First-principles data

When Y on Hf's site next to interstitial Cu in monoclinic HfO2 (P21/c) (charge -2, atom: O with 1 Cu at 2.00 Å, 2 Hf at 2.07 to 2.12 Å and 1 Y at 2.31 Å, 2.0 Å from the defect) is calculated with r2SCAN, the Bader charge of O (ground state) is -1.28 e and the change in the Bader charge of O (from the perfect crystal) is 0.02 e. We ran r2SCAN on r2SCAN+rVV10 geometries on an O atom (in C12H21O5Ti; bonded to 2 O) of the adsorbed product of the step O-Ti(C5Me5)(OMe)2* + O3 → O-Ti(OMe)2(C5Me5O3)* (earlier: Ti(C5Me5)(OMe)3 binds at O-H and loses OMe as MeOH) on α-cristobalite SiO2(101) with 4.9 single silanols per nm² (coverage 0.61 per nm²) (remark: the product may have lower forms; less sure, as electrons probably drifted into a level that the hole pulls down) and found that its Bader charge of O (with the core hole, counting its charge) is 0.03 e and its adsorbate's gain of Bader electrons with the core hole (which overstates the charge transfer) is 0.09.